Simulation summary

rev-vdW-DF2 predicts that the P_Si defect 0.4 Å beneath the Sc-terminated (010) surface of ScSi (lattice parameters c < a < b) has a perpendicular height of phosphorus measured from the outermost atoms of the clean surface of -0.26 Å, a P displacement from the ideal lattice site of 0.14 Å, a P–Si nearest-neighbour distance of 2.65 Å, a P–Sc nearest-neighbour distance of 2.66 Å, a Bader effective charge of P of -1.52 e and a largest host-lattice atomic displacement u_max of 0.08 Å.
harmonic transition-state theory on RPBE//rev-vdW-DF2 gives the reaction SiH2I2* → SiHI2* + H* on Si-terminated CoSi2(111) precovered with 6.3 CH2CHCH2 per nm² (1.12 nm² cell) (remark: the surface itself rearranges; the layer rearranges into a higher form than its reference, and a lower one may exist; the search may have missed a lower arrangement of the layer; the barrier may be too low, as DFT didn't follow the whole path; may be too fast, as any rise to the separated fragments isn't counted; the reactant is unbound in this method, so this means little) a log10 of the rate constant of the forward reaction in s⁻¹ at 200 °C of -14.0, a log10 of the rate constant of the forward reaction in s⁻¹ at 300 °C of -9.3 and a log10 of the rate constant of the forward reaction in s⁻¹ at 400 °C of -6.0.
RPBE predicts that CdTe (space group F-43m) (in shear on (001) along [110], other stresses relaxed) has a Cauchy shear stress at 1.4% shear strain of 0.25 GPa, a Cauchy shear stress at 3.5% shear strain of 0.62 GPa, a Cauchy shear stress at 7% shear strain of 1.22 GPa, a Cauchy shear stress at 10.5% shear strain of 1.79 GPa, a Cauchy shear stress at 14% shear strain of 2.32 GPa and a Cauchy shear stress at 17.5% shear strain of 2.79 GPa.
HSE06 predicts that a pair made of Sn at a substitutional site and Te at a substitutional site (Sn_Si–Te_Si) in silicon (total magnetization (μB): 1 for q = +1, 0 for q = 0) (remark: depends on the cell's size) has a generalized coordinate change ΔQ, charge states +1/0 of 0.40 amu^½ Å and a maximum atomic displacement between charge states +1 and 0 of 0.03 Å.
r2SCAN ΔSCF on r2SCAN+rVV10 geometries gives an O atom (in C9H21O3Ti; bonded to C and Ti; accepting an H bond from O; one of 3 alike) of the adsorbed product of the step O-H* + Ti(OiPr)4 → O-Ti(OiPr)3* + iPrOH on OH-covered β-Ga2O3(010) (terminal hydroxyl density 5.8 nm⁻², bridging hydroxyl density 5.8 nm⁻²) (coverage 0.73 × 10¹⁴ cm⁻²) (remark: not checked against measurements; the product may have lower forms) an O 1s CLS relative to the O bonded to C and Ti in gas-phase titanium(IV) isopropoxide, Ti(OiPr)4 of 0.08 eV, an initial-state part of the O 1s shift (relative to O bonded to C and Ti in gaseous Ti(OiPr)4) of 1.20 eV and a final-state (screening) part of the O 1s shift (relative to O bonded to C and Ti in gaseous Ti(OiPr)4) of -1.12 eV.
optB88-vdW//rev-vdW-DF2 gives the reaction BH3* → BH2* + H* on Ir(111) precovered with 21.3 B per nm² (1.03 nm² cell) (remark: the same calculation in rev-vdW-DF2 missed its lab check on clean surfaces' barriers; the surface itself rearranges; the layer rearranges into a higher form than its reference, and a lower one may exist; the search may have missed a lower arrangement of the layer; the clean surface's value is doubtful) a difference in gas-referenced transition-state energy between the covered and clean surfaces (covered − clean) of 0.71 eV.
PW6B95-D3(BJ)//ωB97X-D3(BJ) predicts that the reactant complex of the gas-phase oxidative addition RuCl2(CO)2 + SiH2Cl2 → RuH(SiHCl2)Cl2(CO)2 (singlet) (remark: not checked against measurements) has a ΔH(298 K) relative to separated reactants of -62.0 kJ mol⁻¹.
DD-PBE0 on HSE06 geometries predicts that a pair made of Al replacing Si and Hf replacing Si (Al_Si–Hf_Si) in beta-silicon nitride (charge 0, spin 1/2, about Cs symmetry, nucleus: N with 3 Si at 1.75 to 1.77 Å, 2.83 Å from the atom with the most spin, mean of 2 alike) has an a_iso(¹⁴N) of 7.99 MHz, a dipolar hyperfine coupling T of ¹⁴N (A∥ = A_iso + 2T) of 5.80 MHz, a ¹⁴N NQCC of -1.22 MHz and a net spin within the atom's Voronoi cell of 0.102 electrons.
transition-state theory on HSE06//r2SCAN+rVV10 with r2SCAN+rVV10's prefactor gives Al_1 on monolayer WS2 (remark: the same calculation in r2SCAN+rVV10 missed its lab check on barriers; the program warned about an electronic state; only a scale, as the barrier is under 3 kT) a hopping rate per path in the easiest direction at 250 °C of 2.2e+11 s⁻¹ and a hopping rate per path in the easiest direction at 400 °C of 4.1e+11 s⁻¹.
PBEsol predicts that an ordered alloy with Ca on 1 of 16 Cu sites in Cu (space group Fm-3m) (neutral Cu15Ca cell of symmetry Im-3m, in tension along [110], other stresses relaxed) has a true stress at 1% elongation of 1.07 GPa, a true stress at 2.5% elongation of 2.29 GPa, a true stress at 3.8% elongation of 2.94 GPa, a true stress at 4.4% elongation of 3.12 GPa, a true stress at 5% elongation of 3.28 GPa and a true stress at 6.2% elongation of 3.41 GPa.
detailed balance with unit sticking on rev-vdW-DF2 predicts that the CH2CHCHCH2/Rh(100) adsorption system (remark: this method missed its lab check on binding energies) has a log10(k_d/s⁻¹) for desorption at 200 °C of -10.7, a log10(k_d/s⁻¹) for desorption at 300 °C of -5.7 and a log10(k_d/s⁻¹) for desorption at 400 °C of -2.3.
PBEsol ΔSCF on r2SCAN+rVV10 geometries gives a Zr atom (bonded to 4 Cl, and to O and F of the surface) of intact adsorbed ZrCl4 on monoclinic HfO2 with a fluorinated (001) face carrying bridging fluorine at an areal density of 7.6 nm⁻² (coverage 0.95 × 10¹⁴ cm⁻²) (remark: not checked against measurements; one of several forms of this termination; the surface is metastable, as it has a lower form; less sure for a transition metal in a compound) a Zr 3d5/2 core-level shift with respect to Zr bound to 4 Cl atoms in gaseous ZrCl4 of -1.16 eV.